First-principles data

At the r2SCAN+U level, CaCuMg30O32 (P4/mmm) shows a theoretical Eg of 2.15 eV.

At the r2SCANh level, triclinic AgCrO4 (P-1) shows a theoretical Eg of 1.49 eV.

At the DFT (r2SCAN) level, cubic Fe7Ti (Im-3m) shows a theoretical Eg of 0.00 eV.

According to hybrid DFT (HSE06), monoclinic AgHg2InS4 (Cm) has a theoretical Eg of 0.67 eV.

At the hybrid DFT (HSE06) level, orthorhombic Ga4O9Sr3 (Cmm2) shows a theoretical Eg of 4.23 eV.

At the DD-RSH-CAM with spin-orbit coupling level, rock-salt barium monoxide (Fm-3m) shows a theoretical Eg of 4.49 eV. As measured, it has a band gap of 3.8 eV (cubic, 300 K).

At the DD-r2SCANH with spin-orbit coupling level, rhombohedral Ba3La4O9 (R3) shows a theoretical Eg of 5.25 eV.

At the DFT (r2SCAN) level, monoclinic SSc6Te2 (P2_1/c) shows a theoretical Eg of 0.00 eV.